{"compound": "Ag1 Sc1 Se1 Te1", "space_group": "R3̄m", "system": "external pressure of 1.5 GPa", "method": "GGA-PBEsol", "calculated E_g [eV]": 0.98}
{"compound": "rock salt ScP", "space_group": "Fm3̄m", "experimental value": "band gap = 1.1 eV (p to d gap)", "method": "HSE", "calculated E_g [eV]": 0.00}
{"compound": "Ag1 Au3 Li4 S4", "space_group": "C2/m", "method": "DD-PBE0+SOC", "calculated E_g [eV]": 2.25}
{"compound": "beta-Si₃N₄", "experimental value": "Si3N4 (amorphous): band gap = 5.0 eV (approximate value)", "method": "DD-RSH-CAM", "calculated E_g [eV]": 7.00}
{"compound": "Au1 In1 Ni2", "space_group": "P4/mmm", "method": "OFR2", "calculated E_g [eV]": 0.00}
{"compound": "FrK3Br4", "space_group": "Cmmm", "method": "HISS+SOC", "calculated E_g [eV]": 5.52}
{"compound": "BaRu2Cd", "space_group": "R-3m", "method": "HSE", "calculated E_g [eV]": 0.00}
{"compound": "Hg2 Mg2 S3 Se1", "space_group": "P3m1", "method": "DD-PBE0", "calculated E_g [eV]": 1.29}